Computed values

HSE06 ΔSCF on r²SCAN+rVV10 geometries run on unpassivated silicon (100) in the p(2×2) tilted-dimer structure, surface Si atom (bonded to 3 Si, and to Ru of the adsorbate; 0.2 Å below the adsorbate-free surface's top heavy atom) beside intact adsorbed RuCp2, adsorption density 0.85 nm⁻² (remark: its lab check passed, but had no case like this; partly dissociated, with a bond stretched by over 18%) finished: EB(Si 2p3/2) (adsorbate-free surface E_vac = 0, calibrated to one experimental line) = 104.19 eV, Si 2p3/2 CLS relative to the substrate component = -0.11 eV
B3LYP-D4/C-PCM with no outer waters run on aqueous [Ni(C3H3NS)(H2O)5]²⁺, octahedral, triplet, ligand bound by 1 ring N; ligand, in any protonation state: thiazole finished: maximum harmonic frequency ω_max = 3824 cm⁻¹
B2GP-PLYP-D3(BJ)//ωB97X-D3(BJ) run on the gas-phase ion-pair formation e⁻ + Si(tBu)Cl2 → Si(tBu)Cl⁺ + Cl⁻ + e⁻ (remark: not checked against measurements) finished: thermodynamic threshold (T = 0 K) = 7.87 eV
ωB97M-V//ωB97X-D3(BJ) run on the gas-phase dissociation ReS → Re + S (remark: not checked against measurements; a ground state's spin is unsure) finished: bond dissociation energy (BDE) at 0 K = 3.47 eV
DFT-r2SCAN run on Ta substituting for Al at the Σ5 (210)[001] symmetric tilt grain boundary in L1_2-Al3Sc, areal solute density 1/1.12 nm⁻² (remark: not checked against measurements) finished: E_seg at the most stable segregation site, relative to a substitutional site in bulk Al3Sc (negative if bound) = -0.75 eV
r²SCAN+rVV10 on rev-vdW-DF2 geometries run on one V atom on free-standing monolayer 1H-NbS2 with one S vacancy in the upper face (remark: this method missed its lab check; noisy, as this method makes the sheet falsely magnetic) finished: binding energy at the most stable site, relative to the free atom (positive = bound) = 4.73 eV, transition-state energy for penetration relative to the free atom = -2.67 eV, most favorable site energy, adatom on the perfect sheet as reference = 0.15 eV, energy at the top of the pass-through path measured from the adatom state on the pristine monolayer = 2.20 eV
rev-vdW-DF2 run on CH3CH2C adsorbed on Ir(211) finished: shortest C-Ir distance (adsorbate C, surface Ir) = 2.02 Å, r_max(C–C), adsorbate-internal bonds = 1.53 Å, C–H bond distance in the adsorbate = 1.10 Å
ωB97X-D3(BJ) run on gaseous Mg(OH), name: hydroxomagnesium finished: E_ZPE = 0.309 eV
LAK ΔSCF on r²SCAN geometries run on amorphous InGaZnO4 (cooled at 3 K/ps), O atom (of a hydroxyl; neighbours In at 2.11 Å (which has 6 O), In at 2.14 Å (6 O); H at 0.980 Å; 0.98 Å from the defect) at interstitial H (charge +1; as a hydroxyl; nearest metals In at 2.6 Å, Zn at 2.6 Å, In at 2.6 Å, Ga at 2.7 Å and Zn at 2.9 Å) (remark: a learned potential made the glass; includes a lasting rearrangement of the glass; without the cell's charged background, about 0.2 eV higher per unit of positive charge) finished: O 1s core-level binding energy shift relative to the O average in the defect-free film = 1.21 eV
ωB97M-V//ωB97X-D3(BJ) run on gas-phase dissociation CH2SiH3⁺ (rearranged) → SiH3⁺ + CH2, parent molecule: silylmethyl radical (remark: not checked against measurements) finished: dissociation energy (T = 0 K) = 5.33 eV
PBEsol (partly with r²SCAN force constants) + T-matrix and Boltzmann transport run on beta-Ga2O3 (space group C2/m), Na on Ga's site, octahedral Ga site, charge -2, no free-carrier scattering, 1e20 defects/cm³, averaged over directions (remark: the same calculation in r2SCAN missed its lab check on dopants that give free carriers) finished: κ_lat at room temperature with the defects modeled as pure mass disorder = 16.4 W m-1 K-1
PBE0-D3(BJ) run on the gas-phase reaction GeF3 → GeF2 + F finished: bond dissociation enthalpy (BDE) at 298 K = 280.7 kJ/mol, reaction entropy ΔSr (298 K, 1 bar) = 130 J/(mol K)